An O atom (neighbours Ga at 1.85 Å (which has 4 O), Zn at 1.89 Å (4 O), In at 2.10 Å (5 O)) in low-density amorphous structure of InGaZnO$_{4}$ at 5.53 grams per cubic centimetre (quenched sample no. 3, free of defects, convolved with a 1 eV broadening function, energies calibrated on the observed peak of ZnO) was studied in r2SCAN with a full core hole (remark: such values missed their lab check; a learned potential made the glass), where its O K-edge absorption onset at a cross section of 0.25 Mb equals 532.17 eV, its center of gravity of the O K-edge absorption from 528 to 548 eV equals 538.62 eV and its X-ray energy at which the O K-edge absorption has its only peak equals 534.4 eV.